First-principles data

formula & space group & functional & result \\
\hline
hexagonal CrHf6Si2 & P-62m & DFT-r2SCAN & bulk modulus B_0 123 GPa \\
monoclinic Mg2BiNa3O6 & C2/m & r2SCAN shifted to the HSE06 gap & refractive index along c* at a wavelength of 589 nm 1.83; refractive index at 589 nm for light polarized along b 1.92; index of refraction along a at a wavelength of 589 nm 1.93 \\